evGW@r²SCAN gives Rb2CuAuC4 in Pmmm (at 0.5 GPa) a calculated band gap of 3.75 eV.
DFT (PBEsol) predicts that MoTa2NbC4 in Pmmm has an E_f of -0.48 eV per atom.
DFT (PBEsol) predicts that rhombohedral Hg2Cd2MgSe5 in R3m has a frequency of the lowest Γ-point optical mode (negative values denote imaginary frequencies) of 18.10 cm^-1.
DFT (PBEsol) predicts that orthorhombic Hf4N3O in Cmmm has a bulk modulus K of 261 GPa.
DFT (r2SCAN) gives trigonal Zn6HgCdS8 in P3m1 a calculated band gap of 1.26 eV.
hybrid DFT (HSE06) gives fluorite-type SiO2 in Fm-3m a calculated band gap of 3.59 eV. In the lab, SiO2 (phase not stated) shows a band gap of 9.0 eV (indirect).
DFT (LDA) gives triclinic Po3Se2S4 in P1 (remark: doubtful: it relaxed to a cell whose proportions differ from the given one's by over 8%) a shear sound speed (polycrystalline) of 1.899 km s⁻¹ and a θD from elastic constants of 214.3 K.
MACE-MPA-0 (machine-learned potential) gives orthorhombic Al2Ga2As3Sb in Cmm2 (ε = +3% along [010], all other strain components zero) an elastic strain energy of 7.182 meV per atom and an applied uniaxial stress (σ > 0 for tension) of 2.981 GPa.
DFT (PBEsol) predicts that rhombohedral B4PAsSb2 in R3m (+1% strain applied along the [11-20] axis) has a cell volume per atom of 15.2 A^3/atom.
DFT (r2SCAN) predicts that B20 AlPt (biaxially strained by -0.8% in the (111) plane) (remark: without LO-TO splitting) has a highest phonon wavenumber at q = 0 (without LO–TO splitting) of 349 cm^-1.
SevenNet-l3i5 (machine-learned potential) predicts that monoclinic InNaCs2Cl4 in P2/m (remark: without LO-TO splitting) has a highest phonon wavenumber at q = 0 (without LO–TO splitting) of 158 cm^-1.
DFT (PBEsol) predicts that rhombohedral Bi2Sc3 in R-3m has a cell volume per atom of 26.1 A^3/atom.
DFT (LDA) gives tetragonal Co7Ag in P4/mmm a total magnetic moment per atom of 1.39 μ_B/atom.
DFT (r2SCAN) predicts that monoclinic Ac4N2Se2O in Cm (remark: doubtful) has an orientationally averaged effective hole mass (harmonic average) of 2.376 m₀.
HSE12 predicts that rhombohedral SnGe3 in R-3m (+1% strain applied along the [11-20] axis) has a N(E) within ~0.2 eV of EF of 0.017 states/eV per atom, an elastic strain energy of 0.882 meV per atom and an applied uniaxial stress (σ > 0 for tension) of 1.085 GPa.
HSEsol predicts that orthorhombic AgNb5 in Cmmm (+1.5% strain applied along the [100] axis) has a cell volume per atom of 17.4 A^3/atom.